Computed values

* LuAg16Ga7B8Se32 (I-4): HSE06 calculated band gap 1.90 eV